First-principles data

Calculations on Bi$_{\mathrm{Si}}$ in Hf$_3$Si$_2$ in P4/mbm (1 in 12) with r2SCAN meta-GGA yield a lattice parameter a of 7.061 Å, a lattice constant c of 3.690 Å, a mean dopant-site bond length (CN = 9) of 2.874 Å and a relative change in volume per atom of 2.570 %.

With HSE06 hybrid DFT, we obtain for neutral Vac$_{\mathrm{N}}$ in Sc$_2$TiZnN in P4/mmm (30-atom cell) a density of states within about 0.4 eV of the Fermi energy of 0.428 states/eV per atom.

Calculations on ZrTiGe$_2$O$_8$(100) surface in Cmm2 (9.6 Å film) with DFT (PBEsol) yield an electron affinity of 6.24 eV.

Calculations on Fe$_2$Pt$_5$Ni$_3$ in P4/mmm with r2SCAN meta-GGA yield a heat of formation of -0.21 eV atom⁻¹.

With DFT (PBEsol), we obtain for Sb$_{\mathrm{Co}}$ in CoB$_2$O$_4$ in C2/c (12.5% Sb) (remark: not the ground state) a calculated E$_{LUMO}$ − E$_{HOMO}$ of 0.023 eV.

With r²SCAN+rVV10, we obtain for Au substituting for Fe in rhombohedral BiFeO3 in R3c (1 in 8) a net spin magnetization integrated over the cell of 3 Bohr magnetons and a maximum spin magnetic moment on a single atom of 3.877 Bohr magnetons.

Calculations on neutral Se$_{\mathrm{Sn}}$ in TiSn$_3$S$_6$Se$_2$ in R$\bar{3}$m (24-atom cell) with AK13 yield a calculated maximum bandgap in the neighbourhood of the Fermi energy of 1.009 eV and a calculated E$_{LUMO}$ − E$_{HOMO}$ of 1.009 eV.

With r2SCAN meta-GGA, we obtain for a neutral Ru vacancy (next to 6 Al, 6 Ru and 2 Ta) in TaRu6Al5 in Cmmm (36-atom cell, from the pure elements) a formation enthalpy of 2.14 eV.

With DFT (PBEsol), we obtain for AgZnPS2O2 in C2 a heat of formation of -1.02 eV atom⁻¹.

With vdW-DF-C09, we obtain for the (11-20) surface of HfNi2As2 in P-3m1 (3.9 Å film) (remark: doubtful: it includes the strain energy of another functional's geometry) an E$_{surf}$ of 1.51 J m⁻².

With r2SCAN meta-GGA, we obtain for Zr$_3$CP(100) surface in Cmcm (5.2 Å film) a WF of 3.44 eV.

With HSE12, we obtain for neutral Te$_{\mathrm{In}}$ in a sheet of AuInTe$_2$ (32-atom cell) a valence band maximum below the vacuum level of 5.41 eV.

With HSE06 hybrid DFT, we obtain for Ba$_2$MgS$_2$I$_2$ in I4/mmm a lattice parameter a of 5.005 Å, a lattice constant c of 17.89 Å, a crystallographic density D$_x$ of 4.571 g/cm^3, an average nearest-neighbor distance of 2.908 Å and a shortest interatomic distance of 2.502 Å.

With HSE06 hybrid DFT, we obtain for CaCu$_2$As$_2$(100) surface in P4/nmm (8.2 Å film) (remark: doubtful: it includes the strain energy of another functional's geometry) an E$_{surf}$ of 0.85 J m⁻².

With HSE06 hybrid DFT, we obtain for the (11-20) surface of Y4Ag2InGa in R-3m (5.1 Å film) a density of states within about 0.2 eV of the Fermi energy of 0.648 states/eV per atom.

With MS-PBEl, we obtain for MgZnTe$_2$(110) surface in I$\bar{4}$2d (20.0 Å film) (remark: doubtful: it includes the strain energy of another functional's geometry) an E$_{surf}$ of 0.27 J m⁻².

Calculations on neutral Vac$_{\mathrm{S}}$ in Pt$_3$S$_4$Te$_2$ in C2/m (27-atom cell, from the pure elements) with r2SCAN meta-GGA (remark: doubtful: it includes the strain energy of another functional's geometry) yield a formation enthalpy of 1.73 eV.

With DFT (PBEsol), we obtain for CaSnP$_2$O$_8$ in C2/m an atomic volume of 12.7 Å³ per atom.

Calculations on the (11-20) surface of Sr2TeBr2 in P-3m1 (9.5 Å film) with TASK yield an electron affinity of 0.68 eV.

Calculations on a film with its surfaces parallel to the (110) planes of Ta$_4$Rh (about 10 Å thick ({310} on the underlying cubic axes), with Ti for the outermost Ta) with r2SCAN meta-GGA yield a WF of 3.72 eV.

Calculations on Cr$_4$Ru$_8$BeSn$_3$ in Pm$\bar{3}$m with DFT (PBEsol) (remark: not the ground state) yield a density of states within about 0.4 eV of the Fermi energy of 0.720 states/eV per atom, a spin polarisation of the electronic states near the Fermi level of 77.86 %, a maximum spin magnetic moment on a single atom of 2.395 Bohr magnetons, an E$_{MCA}$ (positive: easy axis, negative: easy plane) of 0.000 meV per atom, a magnetocrystalline anisotropy energy per unit volume (positive values favor an easy axis) of 0.000 MJ/m³ and a m$_L$ (most magnetic element) of 0.004 Bohr magnetons.

With HSE06 hybrid DFT, we obtain for a film with its surfaces parallel to the (110) planes of Hf$_2$RhZn (about 9 Å thick) a WF of 4.25 eV.

With r²SCAN+SOC, we obtain for the (110) surface of Sc2RuIr in Fm-3m (4.5 Å film) a density of states within about 0.2 eV of the Fermi energy of 1.113 states/eV per atom.

Calculations on BaCaS$_2$(11$\bar{2}$0) surface in P6$_3$/mmc (10.4 Å film) with DFT-LDA (remark: doubtful: it includes the strain energy of another functional's geometry) yield an E$_{surf}$ of 0.79 J m⁻².